[DFT (r2SCAN)] Co2 Rh1 Si2 (P4/mbm, no. 127) (remark: metallic, and in good metals electrons carry most of the heat): K/G = 2.25, longitudinal wave speed c_L = 6.84 km/s, transverse wave speed c_T = 3.61 km/s, average sound velocity = 4.04 km/s, Debye temperature T_D = 535 K, minimum phonon thermal conductivity = 1.6 W/m-K
[r²SCAN+U] Mn2 O13 P4 (P2₁/c, no. 14): K/G = 1.25, longitudinal wave speed c_L = 5.86 km/s, transverse wave speed c_T = 3.64 km/s, average sound velocity = 4.01 km/s, Debye temperature T_D = 517 K, minimum phonon thermal conductivity = 1.4 W/m-K